Within r2SCAN molecular dynamics, one impact of a neutral 50 eV Ar atom on clean Mo(110) surface (incident along the normal, on a line that passes 0.87 Å from Mo at the top and 0.84 Å from Mo 2.1 Å below the top, slab at 0 K, depths below the host's highest atom, negative above it) (remark: one trajectory, not a mean) is found to have a ΔPE at 0.8 fs of -0.03 eV, a ΔPE at 5 fs of -0.01 eV, a ΔPE at 9.2 fs of 0.18 eV, a ΔPE at 13.4 fs of 1.19 eV, a ΔPE at 17.7 fs of 8.19 eV and a ΔPE at 23 fs of 25.20 eV.
the aqueous cleavage of the Si-Ge bond of Si(OH)-Ge at a corner of a ten-atom cage cut from silicon and capped with H, as on a (111) face, with Si elsewhere (a cluster model of SiGe) by HF (3 further explicit waters, etchant at 1 mol/L, associative path) was studied in ωB97M-V/SMD//B3LYP-D4 (remark: this method missed its lab check), where its free energy of the pre-reaction complex with respect to the isolated reactants at 25 °C equals 19.2 kJ/mol, its Gibbs free energy of the first transition state (Si-F bond formation and 2 H transfers) relative to the separated reactants at 25 °C equals 58.5 kJ/mol, its relative Gibbs energy of intermediate 1 (adduct, 25 °C, separated reactants = 0) equals 50.5 kJ/mol, its G_rel of intermediate 2 after bond scission and attachment of a new group to the center (25 °C, reference: separated reactants) equals 53.1 kJ/mol and its product-complex free energy at 25 °C, referenced to the free reactants equals -54.8 kJ/mol.
Gallium-site technetium in wurtzite GaN (charge +1, spin 1/2, about Cs symmetry, nucleus: Ga with 4 N at 1.93 to 1.99 Å, 3.21 Å from the atom with the most spin, mean of 2 alike) was studied in r2SCAN on HSE06 geometries (remark: the isotropic part lacks core polarization; in a test radical the isotropic part was over 25% off the all-electron value), where its isotropic hyperfine parameter a(⁶⁹Ga) equals 85.6 MHz and its ⁶⁹Ga anisotropic hyperfine parameter b (A∥ = a + 2b) equals 5.76 MHz.
Within r2SCAN on HSE06 geometries, a silicon–hafnium defect pair (Si_Zr–Hf_Zr) in monoclinic ZrO₂ (space group P2₁/c) (charge -1, spin 1/2, about C1 symmetry, nucleus: O with 1 Si at 1.69 Å and 2 Zr at 2.15 Å, 1.69 Å from the atom with the most spin) is found to have a nuclear quadrupole coupling constant of ¹⁷O of 2.19 MHz and a spin density integrated over the atom's Voronoi cell of 0.045 electrons.
An O atom (bonded to 1 In and 2 Ga; 3.27 Å from the defect) at an O vacancy (charge 0; the missing O was bonded to 2 Ga and 1 Zn; nearest metals Ga at 0.9 Å, Ga at 2.0 Å, Zn at 2.2 Å, Zn at 2.9 Å and Ga at 3.2 Å) in amorphous In-Ga-Zn oxide (In:Ga:Zn = 2:3:1) was studied in LAK on r2SCAN geometries (remark: such values missed their lab check; a learned potential made the glass; includes a lasting rearrangement of the glass), where its ¹⁷O quadrupolar coupling constant C_Q equals 4.52 MHz.
An aluminum–aluminum defect pair (Al_La–Al_La) in A-type La₂O₃ (charge +1, spin 1/2, about C1 symmetry, nucleus: La with 7 O at 2.35 to 2.88 Å, 2.75 Å from the atom with the most spin, mean of 2 alike) was studied in HSE, where its spin density integrated over the atom's Voronoi cell equals -0.004 electrons and its integrated d spin density inside the atomic PAW sphere equals -0.002 electrons.
The reaction O-Sn(iPr)(NMe2)2* + H2O → O-Sn(iPr)(NMe2)(OH)* + HNMe2 (co-reactant's ligand exchange; following O-H* + Sn(iPr)(NMe2)3 → O-Sn(iPr)(NMe2)2* + HNMe2; the grafted Sn is bonded to one O and two OH of the surface) on hydroxylated β-Ga₂O₃(010) with 5.8 terminal and 5.8 bridging OH/nm² (1.37 nm² cell) was studied in transition-state theory on rev-vdW-DF2//r2SCAN+rVV10 (remark: r2SCAN+rVV10 missed its lab check on barriers; a barrierless path may exist; a higher saddle may lie on the way; the barrier may be largely the molecule's release from another site; the products lie above the transition state; the reference surface relaxed to a lower form), where its log10 r (r in s⁻¹ per free site), from the gas phase at 1 Torr and 100 °C equals 5.0, its log10 r (r in s⁻¹ per free site), from the gas phase at 1 Torr and 200 °C equals 4.2, its log10 r (r in s⁻¹ per free site), from the gas phase at 1 Torr and 300 °C equals 3.6, its log10 r (r in s⁻¹ per free site), from the gas phase at 1 Torr and 400 °C equals 3.2, its log10 k (s⁻¹) for barrier crossing from the adsorbed state, 100 °C equals 5.2 and its log10 k (s⁻¹) for barrier crossing from the adsorbed state, 200 °C equals 6.7.
interstitial O in amorphous InGaZnO4 (cooled at 270 K/ps) (charge -2, as an oxide ion, with O bonded to Ga at 1.96 Å, Zn at 2.09 Å, In at 2.22 Å, In at 2.29 Å) was studied in r²SCAN (remark: a learned potential made the glass), where its maximum harmonic wavenumber ν̃_max of the defect atoms, host held fixed equals 507 1/cm and its Bader charge of that O equals -1.29 e.
Within RPBE ΔSCF on r2SCAN+rVV10 geometries, a C atom (bonded to 2 H, N and C; C-N 1.46 Å, C-C 1.52 Å) of intact adsorbed Zr(NEtMe)4 on clean Ir(111) surface (coverage 0.63 per nm²) (remark: not checked against measurements) is found to have a core-level C 1s binding-energy shift (relative to C bonded to 2 H, N and C in gaseous Zr(NEtMe)4, after adding the adsorbate-free surface's work function) of -0.59 eV.
Within r2SCAN+rVV10, the reaction H(g) + Cl* → HCl(g) (abstraction by a radical) at a surface Si atom on otherwise H-covered 4H-SiC(0001) (a neighbouring Si bears H, 0.98 nm² cell) is found to have a d(H–Cl) at the TS (bond formed) of 1.51 Å, a R(Si-Cl) in the transition-state geometry, bond broken of 2.38 Å and a lower bound on the size of the imaginary frequency along the reaction coordinate at the TS of 326 1/cm.
Within RPBE, Mn2/Cu(100) (lowest form found, unreacted with the surface) (remark: the same calculation in r2SCAN+rVV10 missed its lab check) is found to have a cluster binding energy per atom vs. separated adatoms on the surface (positive = bound) of 0.19 eV, a detachment energy of one atom to an isolated adatom of 0.37 eV and a cluster binding energy per atom with respect to atoms in vacuum (> 0 if bound) of 2.34 eV.
A Ga atom (bonded to 4 O at 1.83 to 1.91 Å) (the higher in coupling of 2 such) in amorphous indium gallium zinc oxide with an atomic ratio of In:Ga:Zn = 1:3:6 (defect-free, quenched sample 5) was studied in HSE06 on r2SCAN geometries (remark: such values missed their lab check; a learned potential made the glass), where its quadrupole interaction constant C_Q of the ⁷¹Ga nucleus equals 14.0 MHz.
An ordered monolayer of the phosphonic acid C12H24F3O3P (R-PO(OH)2 → RPO3H* + ½ H2, R = 12,12,12-trifluorododecyl) on clean TiN(100) (3.74 molecules per nm², 1 per cell) was studied in rev-vdW-DF2 (remark: not checked against measurements), where its energy change per molecule on reaction of the gas with the uncoated surface (negative if energy is released) equals -3.93 eV, its monolayer formation energy per unit area from the uncoated surface and the gas (negative if favourable) equals -14.7 eV/nm² and its WF of the uncoated surface equals 3.20 eV.
An O atom (bonded to 2 Ga and 1 Zn; 2.96 Å from the defect) at an O vacancy holding one H (charge +1; as H on metal; the missing O was bonded to 2 Ga and 1 Zn; nearest metals Zn at 1.7 Å, Ga at 1.8 Å, Ga at 3.1 Å, Ga at 3.3 Å and Ga at 3.3 Å) in amorphous Ga-Zn oxide (Ga:Zn = 2:1) was studied in HSE06 on r2SCAN geometries (remark: such values missed their lab check; a learned potential made the glass), where its ¹⁷O quadrupolar coupling constant C_Q equals 5.76 MHz.
Within harmonic transition-state theory on RPBE//rev-vdW-DF2, the elementary step Al(CH₃)₂Cl* → Al(CH₃)₂* + Cl* on IrAl(110) (Al/Ir termination) precovered with 7.8 Cl nm⁻² (1.02 nm² cell) (remark: the surface itself rearranges; the layer rearranges into a higher form than its reference, and a lower one may exist; an adsorbed state may be short-lived; it may split as it lands; no saddle was found on the path; may be too fast, as any rise to the separated fragments isn't counted; the reactant is unbound in this method, so this means little) is found to have a decadic logarithm of the forward rate coefficient in s⁻¹ at 200 °C of 1.7, a decadic logarithm of the forward rate coefficient in s⁻¹ at 300 °C of 4.0 and a decadic logarithm of the forward rate coefficient in s⁻¹ at 400 °C of 5.6.
Within HSE06 on r2SCAN+rVV10 geometries, an antiparallel bilayer of boron phosphide in Ab Cb stacking (sites lettered from the bottom, anions in capitals) (remark: not checked against measurements) is found to have an E_VBM relative to the top-surface vacuum level, at k = Γ + 0.97(K − Γ) of -5.459 eV, a VBM weight on layer 1 from the bottom of 50 %, a VBM weight on layer 2 from the bottom of 50 %, a conduction band minimum at K relative to the top vacuum level of -4.618 eV, a contribution of layer 1 from the bottom to the conduction band minimum of 50 % and a contribution of layer 2 from the bottom to the conduction band minimum of 50 %.
Within GGA-PBEsol, halite-structured Al₀.₆₇Sc₀.₃₃N with a cation-site Si occupancy of 8.33% and an anion-site C occupancy of 8.33% (stress-free, one quasi-random Al28Sc16Si4C4N44 cell) (remark: the same calculation in HSE06 missed its lab check) is found to have a calculated band-gap energy (counting any defect levels) of 0.95 eV.
the gas-phase dissociative ionization e⁻ + P(NH2)(NHtBu)2 → P(NHtBu)2⁺ + NH2 + 2 e⁻ was studied in B2GP-PLYP-D3(BJ)//ωB97X-D3(BJ) (remark: not checked against measurements), where its 0 K thermochemical threshold energy equals 8.45 eV.
Within non-spin-polarized r2SCAN+rVV10//rev-vdW-DF2, Rh(100): cyclo[CH(O)CH₂CH₂CHCHCH₂CH₂CH]* → cyclo[CCH(O)CH₂CH₂CHCHCH₂CH₂]* + H* (remark: the same calculation in rev-vdW-DF2 missed its lab check; these minima needn't be the lowest) is found to have an ETS − E_min, with min the local minimum just before the transition state of 0.068 eV and a reverse reaction barrier, Eb,rev, from the minimum reached by downhill relaxation from the TS to the product side of 0.767 eV.
Ag on Ti's site in rutile TiO2 (space group P42/mnm) (charge 0, spin 1/2, about D2h symmetry, nucleus: O with 2 Ti at 1.89 to 1.90 Å and 1 Ag at 2.09 Å, 2.09 Å from the atom with the most spin, mean of 2 alike) was studied in HSE (remark: this charge is never the stable one), where its p-projected spin magnetization within the atom's PAW sphere equals 0.145 electrons.
Within HSE06 on r2SCAN+rVV10 geometries, a bilayer of GaSe-type GaInS2 (S-Ga-In-S from the bottom) on ZrS2 in AbC BaaB stacking (sites lettered from the bottom, anions in capitals, strained to a common lattice) (remark: not checked against measurements) is found to have a calculated band-gap energy of 1.54 eV.
N₂H₄* → NH₂NH* + H* on Ru(10-15) precovered with 8.9 O/nm² (1.35 nm² cell) was studied in optB88-vdW//rev-vdW-DF2 (remark: the same calculation in rev-vdW-DF2 missed its lab check on clean surfaces' barriers; the layer rearranges into a higher form than its reference, and a lower one may exist; the search may have missed a lower arrangement of the layer; any barrier to entering the layer is left out), where its apparent activation energy relative to the gas-phase reactant equals -0.80 eV.
The etch step *GaF + HF(g) → *GaF-F + H (on 1 As) (HF splitting its H-F bond; once the site has reacted with 1 HF) on bare In0.5Ga0.5As(110) (1.46 nm² cell) was studied in r2SCAN+rVV10 (remark: the alloy is an ordered stand-in), where its change Δp in the outward component of the cell's electric dipole moment from the starting surface to the activated complex equals -0.03 e Å and its change in outward dipole moment per cell from the initial surface to the adsorbed products equals -0.01 e Å.
gaseous VCl3(OtBu) (name: (tert-butoxo)trichlorovanadium) was studied in r2SCAN-D4//ωB97X-D3(BJ) (remark: not checked against measurements), where its vertical ionization energy equals 8.01 eV, its adiabatic ionization potential equals 7.72 eV, its electron affinity (vertical) equals 2.15 eV, its adiabatic electron affinity (AEA) equals 2.80 eV and its E(neutral) − E(anion) at the anion's equilibrium geometry equals 3.20 eV.
Chromium at an interstitial site in ordered Hf₀.₅Zr₀.₅O₂ (space group P-1) (an ordered alloy) was studied in r²SCAN (remark: a lower state may be missing), where its Cr site-projected magnetic moment inside the PAW augmentation sphere, defect charge +5 equals 0.97 μB, its Cr site-projected magnetic moment inside the PAW augmentation sphere, defect charge +4 equals 1.76 μB, its Cr site-projected magnetic moment inside the PAW augmentation sphere, defect charge +3 equals 2.50 μB, its Cr site-projected magnetic moment inside the PAW augmentation sphere, defect charge +2 equals 3.13 μB, its Cr site-projected magnetic moment inside the PAW augmentation sphere, defect charge +1 equals 2.54 μB and its Cr site-projected magnetic moment inside the PAW augmentation sphere, defect charge -3 equals 0.94 μB.
gaseous AlI (name: aluminium monoiodide) was studied in binary-encounter-Bethe (BEB) theory on G0W0 levels//ωB97X-D3(BJ) (remark: not checked against measurements), where its rate coefficient for ionization by electron impact (Maxwell–Boltzmann distribution, k_BT_e = 2 eV) equals 8.1e-16 m³/s, its rate coefficient for ionization by electron impact (Maxwell–Boltzmann distribution, k_BT_e = 3 eV) equals 5.2e-15 m³/s, its rate coefficient for ionization by electron impact (Maxwell–Boltzmann distribution, k_BT_e = 5 eV) equals 2.6e-14 m³/s and its rate coefficient for ionization by electron impact (Maxwell–Boltzmann distribution, k_BT_e = 10 eV) equals 1e-13 m³/s.
Within r2SCAN-D4//ωB97X-D3(BJ), the reactant complex for gas-phase abstraction from HfF₄ by SiCl₃ to give HfF₃ and SiCl₃F (doublet) (remark: not checked against measurements; strong spin-orbit coupling is left out) is found to have an enthalpy at 298 K with respect to the infinitely separated reactants of -21.0 kJ/mol.
An O atom (bonded to 4 In; 2.63 Å from the defect) at an O vacancy (charge 0; the missing O was bonded to 3 In and 1 Zn; nearest metals In at 1.2 Å, In at 2.2 Å, In at 2.4 Å, Zn at 2.6 Å and In at 3.6 Å) in amorphous In-Zn oxide (In:Zn = 2:1) was studied in r²SCAN (remark: such values missed their lab check; a learned potential made the glass; it may ionize in a larger cell), where its ¹⁷O quadrupolar coupling constant C_Q equals -1.92 MHz and its asymmetry parameter of the nuclear quadrupole interaction equals 0.59.
Within r2SCAN-D4//ωB97X-D3(BJ), the gas-phase dissociative electron attachment e⁻ + NbF5(NMe3) → NbF5⁻ + NMe3 (remark: not checked against measurements) is found to have a 0 K thermochemical threshold energy of -0.29 eV.
An As atom (bonded to 3 H, and to Hf of the surface) of intact adsorbed AsH3 on hydroxylated monoclinic HfO2(001), with 7.6 bridging OH per nm² (coverage 0.95 per nm²) was studied in r2SCAN ΔSCF on r2SCAN+rVV10 geometries (remark: its lab check passed, but had no case like this; its calibration, in a metal, may not carry over), where its binding energy Eb of the arsenic 3d5/2 level with respect to the vacuum level of the surface without adsorbates (calibrated to one measured line) equals 48.15 eV.
Within PW6B95-D3(BJ)//ωB97X-D3(BJ), the product complex of the gas-phase protolysis Rh(MeCp)(chd) + HBr → Rh(chd)Br + MeCpH (singlet; MeCpH: 1-methylcyclopentadiene, chd: 1,3-cyclohexadiene) (remark: not checked against measurements) is found to have an enthalpy at 298 K with respect to the infinitely separated reactants of -33.5 kJ/mol.
Within r2SCAN+rVV10, the short-circuited TiB₂(0001)/Pca2_1-Hf₀.₅Zr₀.₅O₂(001)/TiB₂(0001) heterostructure with each electrode terminated by its Ti plane (8 cation planes thick, ordered alloy, AlB2-type TiB2 strained to fit the film, abrupt single-domain model, polarization counted from cubic fluorite, polarized from bottom to top, with one O moved from the film's outermost layer into the electrode at the top interface, one per 79 Å², neutral cell, planes counted from the interface that the polarization points away from) (remark: not checked against measurements) is found to have an average Bader charge of the cations in cation plane 7 of 2.38 e and an average Bader charge of the cations in cation plane 8 of 1.89 e.